DFT results

PET-OMat-S (machine-learned potential) gives ScK₂H₅ in P4/mmm, #123 a shear modulus (Hill average) of 7.97 GPa, a Young's modulus (Hill average) of 20.06 GPa, an elastic constant C11 of 27.09 GPa, an elastic constant C12 of 2.30 GPa, an elastic constant C13 of 4.19 GPa and an elastic constant C33 of 57.73 GPa.

r²SCAN+rVV10 gives Ni₂Se₃ in R3̄m, #166 (4.5 GPa) a lattice constant a of 3.516 Å, a lattice constant c of 45.81 Å, a density of 7.199 g/cm³, a mean distance to the nearest neighbour of 2.328 Å and a mean distance from the Se site to its 3 nearest neighbours of 2.335 Å.